| formula | space group | method | strength per volume of all the infrared lines in HSE06 [km/mol per Å³] |
|---|---|---|---|
| orthorhombic SnS | Cmc2<sub>1</sub> | HSE06+D3 | 40.07 |